{"compound": "GaSb", "system": "substitutional sulfur impurity at the antimony site, charge +1, no free-carrier scattering, 1e20 defects/cm³", "method": "PBEsol (partly with r²SCAN force constants) + T-matrix and Boltzmann transport", "remark": "the same calculation in r2SCAN missed its lab check on dopants that give free carriers; the defect's scattering is probably a little low; the host's gap nearly or wholly closes in this functional", "LTC at 300 K with the defect modelled solely by changes in interatomic force constants [W m-1 K-1]": 24.2}
{"compound": "amorphous InGaO_x (In/Ga = 1/5)", "system": "Ga atom (bonded to 4 O; 3.01 Å from the defect) at an O vacancy holding one H (charge -1; as H on metal; the missing O was bonded to 1 In and 2 Ga; nearest metals Ga at 1.6 Å, Ga at 2.0 Å, In at 2.2 Å, Ga at 3.3 Å and Ga at 3.3 Å)", "method": "LAK on r²SCAN geometries", "remark": "such values missed their lab check; a learned potential made the glass; metals trap two of the electrons, and in HSE06 such forms are almost never as stable as charge +1", "C_Q(⁷¹Ga) [MHz]": 23.9}
{"compound": "NH3(ad) on a Ru(10-15) slab preloaded with 1.8 C5H4Et groups per nm²", "system": "1.69 nm² cell", "method": "optB88-vdW//rev-vdW-DF2", "remark": "the same calculation in rev-vdW-DF2 missed its lab check on clean surfaces", "chemisorption or physisorption energy (negative if bound) [eV]": -1.02}
{"compound": "Al(CH3)Cl/Al-terminated Al3Ta(110) with an C precoverage of 9.3 nm⁻²", "system": "1.4 nm² cell", "method": "optB88-vdW//rev-vdW-DF2", "remark": "the same calculation in rev-vdW-DF2 missed its lab check on clean surfaces; the surface itself rearranges; the layer rearranges into a higher form than its reference, and a lower one may exist; an adsorbed state may be short-lived; the layer has a lower arrangement that the search missed; the search may have missed a lower arrangement of the layer; may include a further rebuilding of the surface", "E_f (vs. Al(s), CH4(g), HCl(g), H2(g)) [eV]": -2.67}
{"compound": "AlN", "space_group": "P63mc", "system": "(10-11) surface, wurtzite structure, 18.9 Å slab, relaxed in the 1×1 cell, cut between atomic planes 0.39 Å apart, with Al outermost on both sides, on one of the slab's two faces, for the outermost Al atom", "method": "r2SCAN meta-GGA", "remark": "may depend on the slab's thickness", "lowest of the 2 distinct outward atomic displacements from the truncated-bulk position [Å]": -0.34, "outward displacement from the bulk site, higher of its 2 distinct values [Å]": -0.28, "lateral shift from the ideal bulk position, minimum of 2 distinct values [Å]": 0.05, "Δr_∥ from the bulk site, the larger of its 2 distinct values [Å]": 1.01, "Bader partial charge Q_B (min. of 2 distinct values) [e]": 1.92, "Bader partial charge Q_B (max. of 2 distinct values) [e]": 2.33}
{"compound": "Ge", "space_group": "Fd-3m, No. 227", "system": "Pd on Ge's site at the 90° Shockley partial, Burgers vector 1/6⟨112⟩, line along ⟨110⟩, glide plane (111), core structure: glide set, with the double-period reconstruction, one defect per 16.1 Å of line", "method": "dielectric-dependent r²SCAN hybrid on r²SCAN geometries", "remark": "the same calculation in r2SCAN missed its lab check in Si; an electronic state is unsure", "defect–dislocation binding energy at midgap E_F, q = -2 at the core and q = 0 in the bulk, positive for attraction [eV]": 1.08}
{"compound": "bare Mo(110)", "system": "Al atom (bonded to C and 2 Cl, and to 2 Mo of the surface) of intact adsorbed AlMeCl2, coverage 0.89 per nm²", "method": "RPBE ΔSCF on r²SCAN+rVV10 geometries", "remark": "its lab check passed, but had no case like this; its calibration, in a metal, may not carry over; at best metastable, as a reacted form is lower", "Al 2p3/2 core-level binding energy relative to E_F (calibrated against one experimental peak) [eV]": 73.21}
{"compound": "m-HfO2(001), bare and reconstructed, then with O replaced by 2 Cl at 5.7 per nm²", "system": "recoil ejection of HfCl from the surface, kick along the outward normal to the group HfCl as a whole, which has 2 Hf-O and 3 Hf-Cl bonds to the surface and whose Hf lies 2.26 Å below the highest atom, 1.06 nm² cell at 0 K", "method": "HSE06 on r²SCAN geometries", "remark": "not checked against measurements", "unrelaxed binding energy of HfCl (cost of removal as a neutral unit, all atoms fixed) [eV]": 17.64}
{"compound": "ZrO2(-111) (monoclinic, fluorinated surface, 18.0 F/nm²)", "system": "reaction Zr* + 4 F* + 3 CH3COOH(g) → Zr vacancy + ZrF(CH3COO)3(g) + 3 HF(g) at a top Zr atom (originally bonded to 6 F; already out on the surface, 6.4 Å from its lattice site), in a rebuilt form of the surface, 1.33 nm² cell", "method": "rev-vdW-DF2//r²SCAN+rVV10", "remark": "r2SCAN+rVV10 missed its lab check on which materials etch; the surface has many rebuilt forms, and lower ones may exist; the surface is metastable, as it has a lower form", "ΔE_rxn per atom removed (overall reaction) [eV]": 2.44}
{"compound": "the aqueous cleavage of the Si-O bond of SiF3-OSi(OH)F2 (a cluster model of SiO2) by water (helped by H3PO4)", "system": "3 further explicit waters, etchant at 1 mol/L, associative path", "method": "ωB97M-V/C-PCM//B3LYP-D4", "remark": "this method missed its lab check; the change with temperature is unreliable; a lower path may exist", "decadic logarithm of the Eyring–Polanyi rate per bond in s⁻¹ at 80 °C with etchant at 1 mol dm⁻³": 4.7, "decadic logarithm of the Eyring–Polanyi rate per bond in s⁻¹ at 160 °C with etchant at 1 mol dm⁻³": 4.2}
{"compound": "SiHCl3 on the fluorinated rutile SnO2(110) surface carrying 4.7 terminal and 4.7 bridging F atoms per nm²", "system": "coverage 0.78 per nm², intact", "method": "ωB97M-V//r²SCAN+rVV10", "remark": "not checked against measurements; depends on the slab's thickness; at best metastable, as a reacted form is lower in r2SCAN+rVV10", "E_slab+ads − E_slab − E_ads,free [eV]": -0.43}
{"compound": "originally adsorbate-free Si(111) in the (2×2) adatom/rest-atom reconstruction, with 1.3 F nm⁻² added by adsorption", "system": "reaction 1/2 F2(g) → F(surface), 1.53 nm² cell", "method": "rev-vdW-DF2//r²SCAN+rVV10", "remark": "r2SCAN+rVV10 missed its lab check on metals", "ΔE_r averaged over coverage from 0 to this value [eV]": -4.53}